Computed values

At the r²SCAN level, tetragonal PtLiZn (I4mm, no. 107) shows a mean atomic volume of 13.3 Å³/atom.

According to vdW-DF3-opt1, In2AlGaTe4 (I-42m) has a calculated energy gap of 0.00 eV.

At the MACE-MPA-0 (machine-learned potential) level, orthorhombic NbRuAl (Cmcm, no. 63) shows a Hill-averaged shear modulus GH of 82.06 GPa, a Young's modulus (Voigt–Reuss–Hill average) of 212.2 GPa, a Hill-averaged Poisson ratio of 0.293, a longitudinal wave velocity of the polycrystalline aggregate of 6.045 km s⁻¹, an aggregate shear-wave velocity VS of 3.270 km s⁻¹ and a Debye temperature from elastic constants of 431.8 K.

According to GGA-PBEsol, AsPO4 (Cmcm) has an effective mass of electrons of 1.15 mₑ.